DFT results

According to DFT-r2SCAN, the (001) surface of Rb2SbF5 (space group Cmcm) (10.2 Å film) has a mean distance to the nearest neighbour of 2.242 Å, a distance between the film's outermost nuclei of 9.166 Å and a shortest distance between two atoms of 1.965 Å.
At the DFT-r2SCAN level, the (100) surface of SnGeTe2 (space group Fdd2) (6.5 Å film) shows a mean distance to the nearest neighbour of 2.787 Å, a distance between the film's outermost nuclei of 4.176 Å and a shortest distance between two atoms of 2.572 Å.
According to DFT-PBEsol, the (10-11) surface plane of Mn2Fe2Co (space group R-3m, no. 166) (8.4 Å thin film) (remark: doubtful) has a mean distance to the nearest neighbour of 2.370 Å, a distance between the film's outermost nuclei of 7.995 Å and a shortest distance between two atoms of 2.329 Å.
At the DFT-r2SCAN level, the (11-20) surface plane of SrLaPt2As2 (space group P-3m1, no. 164) (6.4 Å thin film) shows a mean distance to the nearest neighbour of 2.684 Å, a distance between the film's outermost nuclei of 4.597 Å and a shortest distance between two atoms of 2.446 Å.